Y2CoP [P2_1/m] was studied in r2SCAN, where its Néel point equals 271 K, its magnetic transition temperature from mean-field theory (MFT) equals 494 K and its asymptotic Curie temperature equals 330 K.